intermediate of HF/H3O⁺-mediated Sc-N bond scission in Sc(OH)F(H2O)-NHSc(OH)2(H2O), a cluster model of ScN, in aqueous solution, 3 further explicit waters, etchant at 1 mol/L, its parts already together, a path on which the metal first binds the new group; at this point: with the bond whole and a new group other than water on the metal / B3LYP-D4/C-PCM / Sc–N(leaving group) distance: 2.183 Å